r²SCAN+rVV10 run on Ag5HgIn2 (Amm2) finished: shear modulus = 26 GPa, Young's modulus = 72 GPa
r2SCAN run on Cu4TeSe5 (No. 59), (001)-oriented surface finished: surface energy = 0.25 J/m²
r2SCAN run on CaTi2VN4 (P2/c) finished: density = 4.88 g/cm³, energy above competing phases = 55 meV/atom, cohesive energy = 6.03 eV/atom, states at Fermi level = 0.17 per eV per atom
r²SCAN+rVV10 run on SnBiLuO6 (No. 2) finished: volume = 12.4 Å³ per atom
r2SCAN run on Nd2ZnIrO6 (P21/c) (remark: 4f moments left out) finished: net moment = 0.00 μB per atom
r²SCAN+rVV10 run on Cu3As (P63/mmc), no spin finished: energy of formation = 0.10 eV per atom [observed: Cu3As (phase not stated): formation enthalpy = -11.7 kJ/mol (298 K)]
PBEsol run on CaCoN (P42/mmc), (101) surface finished: surface energy = 1.43 J/m²
r²SCAN+rVV10 run on Zn2Sc2S5 (R-3m) finished: density = 3.28 g/cm³, cohesive energy = 4.51 eV/atom
r²SCAN+U run on ScCoCuF7 (No. 14) finished: energy of formation = -2.95 eV per atom
r²SCAN+rVV10 run on Rh3WAs5 (No. 14) finished: energy of formation = -0.39 eV per atom
r²SCAN+rVV10 run on BeAl2SnN4 (Pmn21) finished: volume = 10.6 Å³ per atom
r2SCAN run on Fe8TaZrHf2 (No. 156), (20-21)-oriented surface finished: surface energy = 2.60 J/m²
r2SCAN run on AlIr3Mn4 (No. 123) finished: bulk modulus = 172 GPa
OFR2 run on FeCo (P4/mmm) finished: largest atomic moment = 2.57 μB, magnetisation = 2.22 T, size of the spin polarisation at Fermi level = 52 %, lead of parallel spins over the best other order = 9 meV per magnetic atom [observed: FeCo (phase not stated): saturation magnetisation = 2.45 T (nominal 50% Co binary alloy); FeCo (ordered CsCl type, Pm-3m): ordered moment = 3.05 μB (for Fe, approximate)]
r2SCAN run on Mn4Si2B (I4/mmm) finished: shear modulus = 57 GPa, Young's modulus = 142 GPa
r2SCAN run on BiBa3O6 (No. 14) finished: energy of formation = -2.13 eV per atom